Computed values

Q: What does DFT (PBEsol) give for silicon carbide in P-6m2, No. 187 (+2% uniaxial strain along [1-100]) (remark: doubtful)?
A: The hole mass (harmonic mean over directions) is 0.716 m_e.
As measured, unstrained SiC (6H, P63mc) has a hole mass of 1 m_e.